First-principles data

Q: What does optB88-vdW give for a Zn-for-In substitution in ordered In0.5Ga0.5Te in R-3m, #166 (sublattice concentration 1/7) (remark: doubtful: it includes the strain energy of another functional's geometry)?
A: The substitution energy is 0.20 eV.

Q: What does DFT-PBEsol give for Zr3MoC4 (010) in C2/m, #12 (6.5 Å slab)?
A: The mean distance to the nearest neighbour is 2.109 Å, the distance between the film's outermost nuclei is 4.794 Å and the shortest distance between two atoms is 2.007 Å.

Task: estimate the DFT-PBEsol result for a two-dimensional structure of titanium diselenide (+3% in-plane biaxial strain).
Answer: work function 5.40 eV

Task: estimate the revTPSS result for a neutral Si-on-Os antisite (13-fold site) in OsSi in R3 (under +1% of biaxial strain in the (111) plane, 32-atom cell, Si-rich) (remark: doubtful: it includes the strain energy of another functional's geometry).
Answer: formation energy 1.31 eV

Task: estimate the DFT-HSE06 result for ordered PbS0.5Se0.5 (11-20) in R-3m, #166 (8.5 Å slab).
Answer: ionization potential 5.03 eV

Task: estimate the DFT-PBEsol result for rock salt hafnium mononitride (110) (11.3 Å slab).
Answer: density of states within about 0.2 eV of the Fermi level 0.449 states/eV per atom

Q: What does DFT-PBE give for GaSn (100) in I-4m2, #119 (8.3 Å slab)?
A: The density of states within about 0.2 eV of the Fermi level is 0.691 states/eV per atom.

Q: What does DFT-PBE give for Ga2InAlO6 in Cm?
A: The formation energy is -2.07 eV per atom.